Simulation summary

BTe [Fmm2, #42] | r2SCAN+D4 | calculated VBM–CBM gap 1.53 eV
CsGaSe2 [C2, #5] | LDA (remark: doubtful) | calculated VBM–CBM gap 2.23 eV
Cd4SnSe5 [I4/mmm, #139] | HSE06 | calculated VBM–CBM gap 0.00 eV
Ir2NiAu2 [R-3m] | r2SCAN+rVV10 | calculated VBM–CBM gap 0.00 eV
MgNi2Al [P4/mmm], +2.25% uniaxial strain along [110], other dimensions held | PBEsol | calculated VBM–CBM gap 0.00 eV
Ti4RuPtSi4 [C2/m] | LDA | calculated VBM–CBM gap 0.00 eV
ScRhNi2 [P4/mmm, #123] | HSE12 (remark: doubtful: it relaxed to a cell whose proportions differ from the given one's by over 8%) | calculated VBM–CBM gap 0.00 eV
InSbSSe2 [P3m1, #156], +3% shear strain between [11-20] and [1-100] | HSE06+D3(BJ) | calculated VBM–CBM gap 0.71 eV